- gaseous MoCl2F2: PW6B95-D3(BJ)//ωB97X-D3(BJ) (remark: the singlet is spin-contaminated, so the true gap may be twice this) relative energy of the singlet (triplet taken as zero) 33.7 kJ mol⁻¹
- gaseous Ni(Me-amd)I, Me-amd: N,N'-dimethylacetamidinate: r2SCAN-D4//ωB97X-D3(BJ) (remark: the singlet is spin-contaminated, so the true gap may be twice this) relative energy of the singlet (triplet taken as zero) 32.6 kJ mol⁻¹
- gaseous Ni(EtCp)(HCOO): PBE0-D3(BJ)//ωB97X-D3(BJ) (remark: the singlet is spin-contaminated, so the true gap may be twice this) relative energy of the singlet (triplet taken as zero) 26.5 kJ mol⁻¹
- gaseous PtF5I: ωB97M-V//ωB97X-D3(BJ) (remark: the singlet is spin-contaminated, so the true gap may be twice this; strong spin-orbit coupling is left out) relative energy of the singlet (triplet taken as zero) 0.8 kJ mol⁻¹